| formula | symmetry | case | theory | remark | result |
|---|---|---|---|---|---|
| YPt₂Al₃ | P6/mmm | - | LDA | without LO-TO splitting | highest Γ-point phonon frequency 481 cm-1 |
| Nb₂VRh | P4/mmm | +1.5% biaxial strain in the (001) plane | PET-OMAD-S (machine-learned potential) | - | softest optical mode frequency at q = 0 (negative if unstable) 110.2 cm-1 |
| Cs2SrMnBr6 | P-3m1 | - | MGGAC | - | largest atomic spin magnetic moment 4.586 μB |
| HfTi₂NbN₄ | Pmm2 | - | HSE12+SOC | - | electronic DOS in a window of about ±0.2 eV centered on the Fermi energy 0.349 states/eV per atom |
| Ti₂GaSb₃ | P4̄m2 | - | PBEsol | - | electronic DOS in a window of about ±0.2 eV centered on the Fermi energy 0.464 states/eV per atom; isotropic shear modulus μ (Hill approximation) 75.97 GPa; VRH Young's modulus 182.5 GPa; single-crystal elastic constant C11 186.5 GPa; single-crystal elastic constant C12 70.82 GPa; single-crystal elastic constant C13 48.52 GPa |
| CaCdF₄ | I4₁/amd | - | WC | doubtful | hole effective mass mh* harmonically averaged over directions 2.946 m0 |
| SrCaTi2O6 | Imm2 | - | r2SCAN | - | cell volume per atom 11.6 A^3/atom |
| α-Al₄SiC₄ | - | - | r2SCAN | doubtful: a label or description may not fit the structure that was computed | maximum first-shell Al–neighbour separation r_max 2.146 Å |
| Ba3Sr5Ge16 | Pm | - | PET-MAD-S 1.6 (machine-learned potential) | - | enthalpy of formation -0.54 eV per atom |
| SrPtGa₂ | R3̄m | - | HISS | - | calculated energy gap 0.00 eV |
| Rb₃La₃S₃Te₂Se | Cm | - | HISS | - | K0 34 GPa |
| Lu₂Te₃ | P2₁/m | - | revTPSS | - | calculated minimum vertical band gap 0.832 eV |
| Ti2PdSb3 | P-4m2 | - | HSE06 | - | enthalpy of formation -0.49 eV per atom |
| LaRhGe | P4/nmm | - | r2SCAN | - | calculated density 7.890 g/cm^3; average nearest-neighbour interatomic distance 2.736 Å; a-axis lattice constant 4.228 Å; unit-cell parameter c 7.403 Å; average Rh-site bond length (4 nearest neighbors) 2.544 Å |
| Nb₂O₂IBr₃ | P1 | - | rVV10 | - | calculated energy gap 0.74 eV |
| WMoS4 | P-6m2 | -1% uniaxial strain along [11-20] | rev-vdW-DF2 | - | strain energy per atom 1.269 meV/atom; stress along the uniaxial loading direction (positive for tension) -2.267 GPa |
| MgScInAl | Pmmm | - | r2SCAN | - | room-temperature resistivity 8.2 μΩ cm |
| ZnGaAl | F4̄3m | - | PBEsol | - | room-temperature resistivity 9.9 μΩ cm |
| K₂OsZnC₆N₆ | Fm3̄m | - | DD-r2SCANH | - | calculated minimum vertical band gap 6.681 eV; median energy of optical transitions 10.71 eV |
| Na₂Cu₂SSe | Amm2 | - | r2SCAN+D3(BJ)-ATM | doubtful | hole effective mass mh* harmonically averaged over directions 0.963 m0 |
| BaCdOSe | P6₃mc | +1.5% biaxial strain in the (0001) plane, other dimensions held | PBEsol | - | strain energy per atom 4.313 meV/atom; mean biaxial stress (tension positive) 1.917 GPa |
| Cs₂CaO₂ | P3̄m1 | - | WC | without LO-TO splitting | highest Γ-point phonon frequency 407 cm-1 |
| Au₅Ag | P6̄2m | +2.25% shear strain between [0001] and [11-20] | r2SCAN | without LO-TO splitting | highest Γ-point phonon frequency 144 cm-1 |
| CsRbHCl | R3m | +1.6% biaxial strain in the (0001) plane, other dimensions held | LC-ωPBE | without LO-TO splitting | highest Γ-point phonon frequency 535 cm-1 |
| Ru₂AuAl₃ | P4/mmm | - | r2SCAN | - | room-temperature resistivity 6.6 μΩ cm |
| GaPO2S2 | P1 | - | HSE06 | - | cell volume per atom 19.6 A^3/atom |
| Hf2SnPtSe8 | P2/m | +2.4% uniaxial strain along [100] | LDA | - | electronic DOS in a window of about ±0.4 eV centered on the Fermi energy 0.268 states/eV per atom |
| InBN2 | P-4m2 | at 3 GPa | HSE06 | - | calculated energy gap 2.04 eV |
| BaCoSiO₆ | P312 | on the lattice of BaIrSiO6 | HSE12s | doubtful: the run may have ended in a false, metastable or unconverged electronic or spin state; without LO-TO splitting | highest Γ-point phonon frequency 1211 cm-1 |
| HfZr3Pd2 | P4mm | - | rev-vdW-DF2 | - | electronic DOS in a window of about ±0.2 eV centered on the Fermi energy 0.696 states/eV per atom |
| Rb₂GeAs₂ | Ibam | - | r2SCAN | - | hole effective mass mh* harmonically averaged over directions 0.963 m0 |
| AlIn₃AsSb₃ | Pmm2 | - | r2SCAN+D4 | doubtful: the gap is so narrow that the bands may be inverted | hole effective mass mh* harmonically averaged over directions 0.307 m0 |